Calculated properties

* V₄NiPd intermetallic (Cmmm, #65), (001) biaxial strain, ε = +3%: HSE06 (remark: without LO-TO splitting) highest Γ-point phonon frequency 299 cm-1
* Ti2Sn (I4/mmm), +3.6% shear strain between [001] and [100]: r2SCAN+SOC average DOS within approximately ±0.2 eV of the Fermi level 1.065 states/eV per atom, mean Fermi speed 1.869 10⁵ m/s, elastic strain energy 7.066 meV per atom, shear stress component 3.442 GPa
* strontium barium titanium nitride SrBaTi₂N₄ (P4mm, #99): PET-OMat-S (machine-learned potential) shear modulus (VRH average) 48.43 GPa, Hill-averaged Young's modulus 126.9 GPa, elastic constant C11 171.8 GPa, elastic constant C12 144.2 GPa, elastic constant C13 68.35 GPa, elastic constant C33 136.0 GPa
* CaFe₃ZnAl intermetallic (P2/m, #10): PET-OMat-S (machine-learned potential) minimum optical phonon frequency ω_min at the Γ point (imaginary modes negative) 125.4 cm-1
* LaAuPd₂ intermetallic (R3m, #160): PBEsol+DMFT long-time d-shell moment in the paramagnet (maximum over sites) 0.019 Bohr magnetons, max. d-shell μ_inst 0.675 Bohr magnetons, quasiparticle mass renormalisation 1.019
* TiZr (Pmma): PBEsol theoretical density 5.895 g/cm³, mean nearest-neighbor separation 2.959 Å, a 4.834 Å, lattice parameter b 3.086 Å, length of lattice vector c 5.253 Å, ⟨dNN⟩ (Zr site, 14-fold coordination) 3.191 Å
* RbICl₂ (R3̄m, #166): PBEsol elastic constant C13 7.74 GPa, elastic constant C33 15.15 GPa, elastic constant C44 6.98 GPa, Voigt-Reuss-Hill Poisson ratio ν_VRH 0.314, polycrystalline longitudinal elastic wave velocity vl 2.232 km s⁻¹, speed of sound (shear waves, polycrystal) 1.162 km s⁻¹
* magnesium zinc oxide Mg₃ZnO₄ (C2/m, #12): MACE-MPA-0 (machine-learned potential) ΔHf -2.49 eV atom⁻¹
* PbMgSSe (P4̄m2, #115): HSE06 theoretical bandgap 1.56 eV
* Ta2Hf5 (I4/mmm): r2SCAN-L ΔHf 0.11 eV atom⁻¹
* gadolinium scandium oxide Gd₃ScO (Pm3̄m, #221), (001) biaxial strain, ε = -2.4%: HSE06 (remark: not the ground state) average DOS within approximately ±0.2 eV of the Fermi level 0.522 states/eV per atom, spin polarization around the Fermi energy 13.23 %, maximum local spin moment 7.316 Bohr magnetons, elastic strain energy 9.292 meV per atom, avg. in-plane stress (+ = tension) -2.680 GPa
* TaRu₂Ti intermetallic (Fm3̄m, #225): r2SCAN electrical resistivity at 300 K 34.2 uOhm cm
* Ac₂Lu₂Te₅S (Cm, #8): BEEF-vdW (remark: without LO-TO splitting) highest Γ-point phonon frequency 203 cm-1
* Cd₅Se₃Te₂ (R3m, #160), uniaxial [0001] strain of -0.75%: HSE06 cell volume per atom 31.3 Å³/atom
* zinc zirconium fluoride ZnZrF₆ (R3̄, #148): HSE06 theoretical Eg^dir 8.777 eV
* lithium aluminum fluoride Li₂AlF₆ (P3̄m1, #164): HSE06 ΔHf -2.76 eV atom⁻¹